Simulation summary

According to DFT (PBEsol), BaSr₄N₂O₂ in C2/m (remark: without LO-TO splitting) has a highest phonon wavenumber at q = 0 (without LO–TO splitting) of 439 cm⁻¹. According to PET-OMat-S (machine-learned potential), Ag2CdPbTe4 in I-42m (remark: without LO-TO splitting) has a highest phonon wavenumber at q = 0 (without LO–TO splitting) of 133 cm⁻¹. At the r²SCAN+D4 level, ZnO₂ in Pa3̄ (biaxial ε∥ = +1%, (110) plane) (remark: without LO-TO splitting) shows a highest phonon wavenumber at q = 0 (without LO–TO splitting) of 881 cm⁻¹. At the r2SCAN meta-GGA level, CuHg₂BS₄ in I4̄ (uniaxial ε_[100] = +1.5%, ε⊥ = 0) (remark: without LO-TO splitting) shows a highest phonon wavenumber at q = 0 (without LO–TO splitting) of 587 cm⁻¹. According to PET-OMAD-S (machine-learned potential), ZrTi₂AgN in P4/mmm (-1% [110] uniaxial strain) (remark: without LO-TO splitting) has a highest phonon wavenumber at q = 0 (without LO–TO splitting) of 649 cm⁻¹. At the DFT (PBEsol) level, Hf₂GeN in P6₃/mmc (biaxial ε∥ = -2.4%, (0001) plane) (remark: without LO-TO splitting) shows a highest phonon wavenumber at q = 0 (without LO–TO splitting) of 570 cm⁻¹. At the PET-OMAD-S+D3(BJ) (machine-learned potential) level, ordered AlSe₀.₇₅S₀.₂₅ in Cm (remark: without LO-TO splitting) shows a highest phonon wavenumber at q = 0 (without LO–TO splitting) of 467 cm⁻¹. According to DFT (PBEsol), LiHfRhGe in F4̄3m (remark: without LO-TO splitting) has a highest phonon wavenumber at q = 0 (without LO–TO splitting) of 409 cm⁻¹. According to DFT (PBEsol), ordered In₀.₄Al₀.₆P₀.₈As₀.₂ in R3m (remark: without LO-TO splitting) has a highest phonon wavenumber at q = 0 (without LO–TO splitting) of 435 cm⁻¹. According to EAM (force field), MoNiAl₂ in Fm3̄m (remark: without LO-TO splitting) has a highest phonon wavenumber at q = 0 (without LO–TO splitting) of 233 cm⁻¹. At the Stillinger-Weber (force field) level, Cd₃Zn₃SeTe₅ in P3m1 (+1% [0001] uniaxial strain) (remark: without LO-TO splitting) shows a highest phonon wavenumber at q = 0 (without LO–TO splitting) of 288 cm⁻¹. According to PET-OMat-S (machine-learned potential), alpha-Co in P6₃/mmc (+1% [11̄00] uniaxial strain) (remark: without LO-TO splitting) has a highest phonon wavenumber at q = 0 (without LO–TO splitting) of 264 cm⁻¹.